Crystal, Space group, Method, Magnetic moment [μB/atom]
AgBSe2, I-42d, HSEsol, 0.00